{"compound": "TiNbSi4", "space_group": "#22", "system": "neutral missing silicon atom (10-fold site), 36-site supercell, all Δμ = 0 relative to the elemental phases", "method": "PET-OMat-S (machine-learned potential)", "energy of formation [eV]": 2.12}
{"compound": "ordered Zr0.5Ti0.5C", "space_group": "#166", "system": "neutral titanium antisite on the zirconium site, 28-site supercell, all Δμ = 0 relative to the elemental phases", "method": "SevenNet-0 (machine-learned potential)", "energy of formation [eV]": -0.09}
{"compound": "NaCl-type tin arsenide", "system": "neutral missing tin atom, 32-site supercell, μ_As at the As-rich limit", "method": "DFT-PBEsol", "energy of formation [eV]": 1.34}
{"compound": "HfReSi", "space_group": "#157", "system": "neutral missing silicon atom (9-fold site), 27-site supercell, all Δμ = 0 relative to the elemental phases", "method": "vdW-DF-cx", "remark": "doubtful: it includes the strain energy of another functional's geometry", "energy of formation [eV]": 4.53}
{"compound": "orthorhombic calcium hydride", "system": "neutral missing hydrogen atom (4-fold site), 24-site supercell, μ_Ca at the Ca-rich limit", "method": "revPBE", "remark": "doubtful", "energy of formation [eV]": 0.68}
{"compound": "In2GaAs3", "space_group": "#8", "system": "neutral missing arsenic atom (site 1 of 6), 36-site supercell, all Δμ = 0 relative to the elemental phases", "method": "MACE-MPA-0 (machine-learned potential)", "energy of formation [eV]": 2.15}
{"compound": "InGaAlAs3", "space_group": "#25", "system": "neutral gallium antisite on the indium site (site 2 of 2), 24-site supercell, all Δμ = 0 relative to the elemental phases", "method": "DFT (LDA)", "energy of formation [eV]": -0.12}
{"compound": "C54 titanium digermanide", "space_group": "#70", "system": "neutral oxygen interstitial, 36-site supercell, μ_Ge at the Ge-rich limit", "method": "r2SCAN+D3(BJ)-ATM", "remark": "doubtful: it includes the strain energy of another functional's geometry", "energy of formation [eV]": -0.88}
{"compound": "ordered Ta0.5Nb0.5PO5", "space_group": "#99", "system": "neutral missing oxygen atom (site 3 of 4), 28-site supercell, all Δμ = 0 relative to the elemental phases", "method": "DFT (LDA)", "remark": "doubtful: it includes the strain energy of another functional's geometry", "energy of formation [eV]": 7.29}
{"compound": "In4Ga3As7", "space_group": "#8", "system": "neutral missing arsenic atom (site 4 of 7), 42-site supercell, all Δμ = 0 relative to the elemental phases", "method": "DFT-PBEsol", "remark": "doubtful", "energy of formation [eV]": 2.63}
{"compound": "Cu3Se2", "space_group": "#8", "system": "neutral oxygen interstitial, 30-site supercell, μ_Cu at the Cu-rich limit", "method": "DFT-PBE", "energy of formation [eV]": 0.08}
{"compound": "HfTa3C4", "space_group": "R-3m", "system": "neutral N interstitial, under +3% of biaxial strain in the (111) plane, 32-atom cell, from the pure elements", "method": "PET-MAD-S 1.6 (machine-learned potential)", "energy of formation [eV]": 2.29}